Computed values

r2SCAN predicts that a two-dimensional (2D) nanosheet of C (+1.5% uniaxial strain in its plane, at right angles to a shortest lattice vector) has an ionization energy of 4.34 eV.
rev-vdW-DF2 predicts that a sheet of GeSb2Se4 (remark: doubtful) has an ionization energy of 5.81 eV.
PBE gives a two-dimensional (2D) nanosheet of HfSeTe (+1.2% biaxial strain in its plane) an ionization energy of 4.80 eV.
PBE+SOC gives a two-dimensional (2D) nanosheet of MgO an ionization energy of 4.93 eV.
r2SCAN gives a two-dimensional (2D) nanosheet of As2Se3 an ionization energy of 5.58 eV.
PBEsol predicts that a two-dimensional (2D) nanosheet of Sn3GeSSe7 (+2% biaxial strain in its plane) (remark: doubtful) has an ionization energy of 6.10 eV.
LDA predicts that a two-dimensional (2D) nanosheet of AlS (on the lattice of AlSe) has an ionization energy of 5.32 eV.
PBEsol gives a two-dimensional (2D) nanosheet of AlB3N2P2 (+1.5% biaxial strain in its plane) (remark: doubtful) an ionization energy of 5.51 eV.
PBEsol gives a sheet of MoO2 an ionization energy of 6.68 eV.
HSE06 predicts that a two-dimensional (2D) nanosheet of MoS2 (on the lattice of MoSe2) has an ionization energy of 6.13 eV.
r2SCAN predicts that a two-dimensional (2D) nanosheet of BiAs5Se2Te7 has an ionization energy of 5.16 eV.
PBEsol predicts that a two-dimensional (2D) nanosheet of HfSn2SSe5 (-0.75% biaxial strain in its plane) has an ionization energy of 5.82 eV.
r2SCAN+rVV10 predicts that a sheet of BiSbSe2Te has an ionization energy of 5.82 eV.
PBE predicts that a two-dimensional (2D) nanosheet of SnCdO2 (remark: doubtful) has an ionization energy of 3.67 eV.
PW91 gives a two-dimensional (2D) nanosheet of Sc2In2SeTe5 (remark: doubtful) an ionization energy of 5.50 eV.
SCAN gives a sheet of Tl2AlGaSe2Te2 (remark: doubtful) an ionization energy of 5.79 eV.